With r2SCAN, we obtain for O40Sr4Ta25 [P2/m] a principal plasma energy ratio ħω_p,mid/ħω_p,max of 0.77, a solar absorption efficiency of a flat surface of 69 %, a daylight transmittance at a film thickness of 10 nm of 44 %, a plasmonic FOM (−Re ε/Im ε) at 633 nm of 0.00, a reflectance at 633 nm of 31 % and a 633 nm reflectivity contrast between light polarizations of 17 points.

Calculations on Li2PdIn [F-43m] with r2SCAN yield a principal plasma energy ratio ħω_p,mid/ħω_p,max of 1, a solar absorption efficiency of a flat surface of 18 %, a daylight transmittance at a film thickness of 10 nm of 60 %, a plasmonic FOM (−Re ε/Im ε) at 350 nm of 0.36, a reflectance at 350 nm of 37 % and a 350 nm reflectivity contrast between light polarizations of 0 points.

Calculations on Al7Au3Ho [R-3c] with r2SCAN yield a principal plasma energy ratio ħω_p,mid/ħω_p,max of 1, a solar absorption efficiency of a flat surface of 43 %, a daylight transmittance at a film thickness of 10 nm of 14 %, a plasmonic FOM (−Re ε/Im ε) at 633 nm of 0.00, a reflectance at 633 nm of 58 % and a 633 nm reflectivity contrast between light polarizations of 0 points.

Calculations on Sc2BiTe [Pbcm] with r2SCAN+rVV10 yield a principal plasma energy ratio ħω_p,mid/ħω_p,max of 0.75, a solar absorption efficiency of a flat surface of 61 %, a daylight transmittance at a film thickness of 10 nm of 36 %, a plasmonic FOM (−Re ε/Im ε) at 1064 nm of 0.00, a reflectance at 1064 nm of 36 % and a 1064 nm reflectivity contrast between light polarizations of 3 points.

With r2SCAN, we obtain for C4Hf4Zr [P-1] a principal plasma energy ratio ħω_p,mid/ħω_p,max of 0.84, a solar absorption efficiency of a flat surface of 52 %, a daylight transmittance at a film thickness of 10 nm of 31 %, a plasmonic FOM (−Re ε/Im ε) at 633 nm of 0.00, a reflectance at 633 nm of 43 % and a 633 nm reflectivity contrast between light polarizations of 4 points.

With r2SCAN, we obtain for Fe6CoAl [R-3m] a principal plasma energy ratio ħω_p,mid/ħω_p,max of 0.94, a solar absorption efficiency of a flat surface of 37 %, a daylight transmittance at a film thickness of 200 nm of 0.00 %, a plasmonic FOM (−Re ε/Im ε) at 555 nm of 0.10, a reflectance at 555 nm of 53 % and a 555 nm reflectivity contrast between light polarizations of 2 points.

With r2SCAN, we obtain for Y5Zn2Sb [I4/mcm] a principal plasma energy ratio ħω_p,mid/ħω_p,max of 0.91, a solar absorption efficiency of a flat surface of 46 %, a daylight transmittance at a film thickness of 200 nm of 0.00 %, a plasmonic FOM (−Re ε/Im ε) at 555 nm of 0.31, a reflectance at 555 nm of 47 % and a 555 nm reflectivity contrast between light polarizations of 23 points.

With r2SCAN+rVV10, we obtain for OSc4 [I4_1/amd] a principal plasma energy ratio ħω_p,mid/ħω_p,max of 1, a solar absorption efficiency of a flat surface of 46 %, a daylight transmittance at a film thickness of 10 nm of 38 %, a plasmonic FOM (−Re ε/Im ε) at 633 nm of 0.27, a reflectance at 633 nm of 52 % and a 633 nm reflectivity contrast between light polarizations of 2 points.

With r2SCAN, we obtain for B4NiY [I4/mmm] a principal plasma energy ratio ħω_p,mid/ħω_p,max of 0.97, a solar absorption efficiency of a flat surface of 49 %, a daylight transmittance at a film thickness of 10 nm of 31 %, a plasmonic FOM (−Re ε/Im ε) at 633 nm of 0.00, a reflectance at 633 nm of 50 % and a 633 nm reflectivity contrast between light polarizations of 8 points.

Calculations on CoFe7 [Im-3m] with r2SCAN yield a principal plasma energy ratio ħω_p,mid/ħω_p,max of 1, a solar absorption efficiency of a flat surface of 39 %, a daylight transmittance at a film thickness of 10 nm of 24 %, a plasmonic FOM (−Re ε/Im ε) at 633 nm of 0.03, a reflectance at 633 nm of 53 % and a 633 nm reflectivity contrast between light polarizations of 0 points.

Calculations on Al4RhSr [Pmma] with r2SCAN+rVV10 yield a principal plasma energy ratio ħω_p,mid/ħω_p,max of 0.88, a solar absorption efficiency of a flat surface of 46 %, a daylight transmittance at a film thickness of 10 nm of 18 %, a plasmonic FOM (−Re ε/Im ε) at 633 nm of 0.00, a reflectance at 633 nm of 56 % and a 633 nm reflectivity contrast between light polarizations of 6 points.

Calculations on ScSnTi [P4/nmm] with r2SCAN+rVV10 yield a principal plasma energy ratio ħω_p,mid/ħω_p,max of 1, a solar absorption efficiency of a flat surface of 49 %, a daylight transmittance at a film thickness of 10 nm of 23 %, a plasmonic FOM (−Re ε/Im ε) at 633 nm of 0.00, a reflectance at 633 nm of 52 % and a 633 nm reflectivity contrast between light polarizations of 8 points.

With r2SCAN, we obtain for MoN [P6_3/mmc] a principal plasma energy ratio ħω_p,mid/ħω_p,max of 1, a solar absorption efficiency of a flat surface of 32 %, a daylight transmittance at a film thickness of 200 nm of 0.00 %, a plasmonic FOM (−Re ε/Im ε) at 555 nm of 0.73, a reflectance at 555 nm of 62 % and a 555 nm reflectivity contrast between light polarizations of 17 points.

With r2SCAN+rVV10, we obtain for Cu2GeSTe3Zn [Cm] (remark: only rough, in a semimetal) a principal plasma energy ratio ħω_p,mid/ħω_p,max of 0.68.

Calculations on Ga2MoTi3 [Cmmm] with r2SCAN yield a principal plasma energy ratio ħω_p,mid/ħω_p,max of 0.97, a solar absorption efficiency of a flat surface of 44 %, a daylight transmittance at a film thickness of 10 nm of 16 %, a plasmonic FOM (−Re ε/Im ε) at 633 nm of 0.00, a reflectance at 633 nm of 54 % and a 633 nm reflectivity contrast between light polarizations of 8 points.

Calculations on MgSnBi2 [I-42d] with r2SCAN+rVV10 (remark: only rough, in a semimetal) yield a principal plasma energy ratio ħω_p,mid/ħω_p,max of 0.84.

Calculations on PZr3 [P4_2/n] with r2SCAN yield a principal plasma energy ratio ħω_p,mid/ħω_p,max of 0.85, a solar absorption efficiency of a flat surface of 41 %, a daylight transmittance at a film thickness of 10 nm of 22 %, a plasmonic FOM (−Re ε/Im ε) at 633 nm of 0.04, a reflectance at 633 nm of 57 % and a 633 nm reflectivity contrast between light polarizations of 3 points.

With r2SCAN, we obtain for LiY4Al3 [Im-3m] a principal plasma energy ratio ħω_p,mid/ħω_p,max of 1, a solar absorption efficiency of a flat surface of 48 %, a daylight transmittance at a film thickness of 10 nm of 23 %, a plasmonic FOM (−Re ε/Im ε) at 633 nm of 0.04, a reflectance at 633 nm of 58 % and a 633 nm reflectivity contrast between light polarizations of 0 points.

With r2SCAN, we obtain for Mo5Nb7 [Cmmm] a principal plasma energy ratio ħω_p,mid/ħω_p,max of 0.96, a solar absorption efficiency of a flat surface of 32 %, a daylight transmittance at a film thickness of 10 nm of 15 %, a plasmonic FOM (−Re ε/Im ε) at 633 nm of 0.12, a reflectance at 633 nm of 60 % and a 633 nm reflectivity contrast between light polarizations of 1 points.

Calculations on PdSmZn [P-62m] with r2SCAN yield a principal plasma energy ratio ħω_p,mid/ħω_p,max of 0.71, a solar absorption efficiency of a flat surface of 38 %, a daylight transmittance at a film thickness of 10 nm of 31 %, a plasmonic FOM (−Re ε/Im ε) at 633 nm of 0.37, a reflectance at 633 nm of 56 % and a 633 nm reflectivity contrast between light polarizations of 2 points.

With r2SCAN+rVV10, we obtain for BaLa3Te4 [R-3m] a principal plasma energy ratio ħω_p,mid/ħω_p,max of 1, a solar absorption efficiency of a flat surface of 59 % and a plasmonic FOM (−Re ε/Im ε) at 300 nm of 0.00.

With r2SCAN, we obtain for GaMg2Pd2 [Immm] a principal plasma energy ratio ħω_p,mid/ħω_p,max of 0.72, a solar absorption efficiency of a flat surface of 32 %, a daylight transmittance at a film thickness of 10 nm of 51 %, a plasmonic FOM (−Re ε/Im ε) at 633 nm of 1.16, a reflectance at 633 nm of 60 % and a 633 nm reflectivity contrast between light polarizations of 58 points.

Calculations on Ge3Sr5 [I4/mcm] with r2SCAN (remark: only rough, in a semimetal) yield a principal plasma energy ratio ħω_p,mid/ħω_p,max of 1.

With r2SCAN, we obtain for HoNi2Si3 [I4/mmm] a principal plasma energy ratio ħω_p,mid/ħω_p,max of 1, a solar absorption efficiency of a flat surface of 46 %, a daylight transmittance at a film thickness of 10 nm of 35 %, a plasmonic FOM (−Re ε/Im ε) at 300 nm of 0.00, a reflectance at 300 nm of 46 % and a 300 nm reflectivity contrast between light polarizations of 4 points.